Simulation summary

The (100) surface of MgHg2S3 in Cmc21 (12.3 Å film) was studied in DFT-HSE06, where its computed minimum direct band gap equals 2.344 eV.

As2 Ba1 P1 in No. 12 was studied in HSEsol, where its computed minimum direct band gap equals 1.417 eV.

Within HISS+SOC, a (100) slab of Cl2 Fr4 O1 (thickness t ≈ 14 Å (ordered-cell indices), Rb substitution at the outermost Fr sites) is found to have a computed minimum direct band gap of 1.810 eV.

Ag2 Si1 Te3 in No. 36 was studied in DFT-HSE06, where its computed minimum direct band gap equals 1.358 eV and its hole eff. mass (directional harmonic avg.) equals 0.526 m₀.